Within r²SCAN + spin-orbit coupling, VFe₆Rh (P4/mmm) is found to have a magnetocrystalline anisotropy K of 0.088 MJ/m³, a magneto-crystalline anisotropy energy E_MCA of 0.0077 meV per magnetic atom, an anisotropy field Ba of 0.13 T, a κ (magnetic hardness) of 0.19 and a theoretical maximum energy product of 163 kJ/m³. CsBa2Cr2H11 (I4/mmm) was studied in r²SCAN + spin-orbit coupling, where its magnetocrystalline anisotropy K equals -0.014 MJ/m³ and its magneto-crystalline anisotropy energy E_MCA equals -0.011 meV per magnetic atom.